r²SCAN+D3(BJ) run on tetragonal Ti3RhZn2 in P4mm, (110) face, film thickness 8.8 Å finished: work function = 4.55 eV
hybrid DFT (HSE06) run on rhombohedral Ti2InS in R3m, (11-20) face, film thickness 6.7 Å finished: work function = 4.05 eV
DFT (r2SCAN) run on CaIr2Sn2 in P4/nmm, (110) surface, 6.5 Å film finished: work function = 3.84 eV
hybrid DFT (HSE06) run on Ir2MnTe6, (010) surface slab, approximately 8 Å thick, indexed in the ordered unit cell, with Nb on the outermost Ir sites finished: work function = 4.90 eV
r²SCAN+SOC run on tetragonal Y5CuGa4 in P4/mmm, (101) face, film thickness 13.7 Å finished: work function = 3.58 eV
hybrid DFT (HSE06) run on Mo3Ru5 in P-6m2, (11-20) surface, 4.1 Å film finished: work function = 3.97 eV
DFT (r2SCAN) run on AuCu2 in I4/mmm, (110) surface, 4.3 Å film finished: work function = 4.97 eV
BEEF-vdW run on FeCoGa in I4mm, (100) surface, 4.3 Å film finished: work function = 4.36 eV